First-principles data

crystal, space group, system, functional, remark, net magnetic moment [μB/atom], lab value
tetragonal Co₂PtCu, P4mm, -, HISS, -, 1.05, -
orthorhombic Fe₃Pd₃Pt₂, Pmmm, -, WC, -, 1.37, -
cubic Cu₂TiO₄, Fd-3m, at the lattice parameters of Fe₂TiO₄, GGA-PBEsol, -, 0.29, -
cubic TiAuNiGa, F-43m, at the lattice parameters of TiPdNiGa, HSE06 hybrid DFT, -, 0.00, -
orthorhombic TiBrI₂, Ama2, +2% uniaxial strain parallel to [010], vdW-DF-cx, "doubtful: the k-mesh, or the interpolation on it, may be too coarse", 0.12, -
cubic FeIr₃, Pm-3m, +1.6% uniaxial strain parallel to [001], r2SCAN meta-GGA, -, 0.00, -
Cu3Au-type VPt₃, -, "(001)-plane biaxial strain: +3%, cell clamped out of plane", r2SCAN-L, -, 0.33, "unstrained VPt3 (Cu3Au type, Pm-3m): saturation moment per atom = 0.0253 μB (atomically ordered)"
trigonal CoAu₂PdIn, P3m1, -, GGA-PBEsol, -, 0.29, -